Calculations on Al2Sn2Se3S (#42) (under uniaxial strain of -4.5% in the [010] direction) with OFR2 yield an atomic volume of 24.5 Å3/atom.